Calculated properties

Compound & Case & Functional & Result \\
\hline
gaseous GeMe2F2 & name: difluorodimethylgermane & ωB97M-V//ωB97X-D3(BJ) & C 2p character of the vertically ionized orbital 61 %; F 2p character of the vertically ionized orbital 17 %; Ge 4p character of the vertically ionized orbital 10 %; H 1s character of the vertically ionized orbital 6 %; rms radius of the hole orbital for vertical ionization 1.9 Å \\
gaseous RhCp(CO)(PF3) & name: carbonyl(cyclopentadienyl)(trifluorophosphine)rhodium & ωB97M-V//ωB97X-D3(BJ) & C 2p character of the vertically ionized orbital 56 %; Rh 4d character of the vertically ionized orbital 28 %; P 3p character of the vertically ionized orbital 5 %; O 2p character of the vertically ionized orbital 5 %; rms radius of the hole orbital for vertical ionization 2.1 Å \\
gaseous LaMe3 & name: trimethyllanthanum & ωB97M-V//ωB97X-D3(BJ) & C 2p character of the vertically ionized orbital 70 %; La 5d character of the vertically ionized orbital 14 %; C 2s character of the vertically ionized orbital 5 %; rms radius of the hole orbital for vertical ionization 1.6 Å \\
gaseous BMe2F & name: fluorodimethylborane & ωB97M-V//ωB97X-D3(BJ) & C 2p character of the vertically ionized orbital 58 %; F 2p character of the vertically ionized orbital 17 %; B 2p character of the vertically ionized orbital 11 %; H 1s character of the vertically ionized orbital 8 %; rms radius of the hole orbital for vertical ionization 1.6 Å \\
gaseous CF3CH=CHCF3 & name: (E)-1,1,1,4,4,4-hexafluoro-2-butene & ωB97M-V//ωB97X-D3(BJ) & C 2p character of the vertically ionized orbital 85 %; F 2p character of the vertically ionized orbital 10 %; fraction of the vertically ionized orbital outside the occupied free-atom shells 5 %; rms radius of the hole orbital for vertical ionization 1.4 Å \\
gaseous C6H5Br & name: bromobenzene & ωB97M-V//ωB97X-D3(BJ) & C 2p character of the vertically ionized orbital 69 %; Br 4p character of the vertically ionized orbital 29 %; rms radius of the hole orbital for vertical ionization 2.2 Å \\
gaseous SiF3(acac) & name: (acetylacetonato)trifluorosilane & ωB97M-V//ωB97X-D3(BJ) & C 2p character of the vertically ionized orbital 63 %; O 2p character of the vertically ionized orbital 28 %; rms radius of the hole orbital for vertical ionization 1.7 Å \\
gaseous InMe2(dmp) & name: (3-dimethylaminopropyl)dimethylindium (DADI) & ωB97M-V//ωB97X-D3(BJ) & C 2p character of the vertically ionized orbital 71 %; In 5p character of the vertically ionized orbital 11 %; H 1s character of the vertically ionized orbital 8 %; C 2s character of the vertically ionized orbital 4 %; rms radius of the hole orbital for vertical ionization 2.0 Å \\
gaseous C2HF & name: fluoroacetylene & ωB97M-V//ωB97X-D3(BJ) & C 2p character of the vertically ionized orbital 82 %; F 2p character of the vertically ionized orbital 12 %; fraction of the vertically ionized orbital outside the occupied free-atom shells 6 %; rms radius of the hole orbital for vertical ionization 1.2 Å \\
gaseous Ti(CH2SiMe3)Cl3 & name: trichloro(trimethylsilylmethyl)titanium & ωB97M-V//ωB97X-D3(BJ) & C 2p character of the vertically ionized orbital 65 %; Ti 3d character of the vertically ionized orbital 18 %; Si 3p character of the vertically ionized orbital 6 %; rms radius of the hole orbital for vertical ionization 2.0 Å \\
gaseous GaMe3(NCMe) & name: (acetonitrile)trimethylgallium & ωB97M-V//ωB97X-D3(BJ) & C 2p character of the vertically ionized orbital 76 %; Ga 4p character of the vertically ionized orbital 10 %; H 1s character of the vertically ionized orbital 7 %; C 2s character of the vertically ionized orbital 5 %; rms radius of the hole orbital for vertical ionization 1.9 Å \\
gaseous ZnEt2 & name: diethylzinc (DEZ) & ωB97M-V//ωB97X-D3(BJ) & C 2p character of the vertically ionized orbital 80 %; H 1s character of the vertically ionized orbital 11 %; C 2s character of the vertically ionized orbital 5 %; fraction of the vertically ionized orbital outside the occupied free-atom shells 4 %; rms radius of the hole orbital for vertical ionization 2.3 Å \\
gaseous norbornadiene & name: bicyclo[2.2.1]hepta-2,5-diene & ωB97M-V//ωB97X-D3(BJ) & C 2p character of the vertically ionized orbital 96 %; rms radius of the hole orbital for vertical ionization 1.8 Å \\
gaseous Si(CH2Ph)F3 & name: (benzyl)trifluorosilane & ωB97M-V//ωB97X-D3(BJ) & C 2p character of the vertically ionized orbital 94 %; rms radius of the hole orbital for vertical ionization 2.0 Å \\
gaseous n-C4F9 & name: nonafluorobutyl radical & ωB97M-V//ωB97X-D3(BJ) & C 2p character of the vertically ionized orbital 60 %; F 2p character of the vertically ionized orbital 26 %; C 2s character of the vertically ionized orbital 8 %; fraction of the vertically ionized orbital outside the occupied free-atom shells 5 %; rms radius of the hole orbital for vertical ionization 1.4 Å \\
gaseous Rh(MeCp) & name: (methylcyclopentadienyl)rhodium & ωB97M-V//ωB97X-D3(BJ) & C 2p character of the vertically ionized orbital 51 %; Rh 4d character of the vertically ionized orbital 44 %; rms radius of the hole orbital for vertical ionization 1.8 Å \\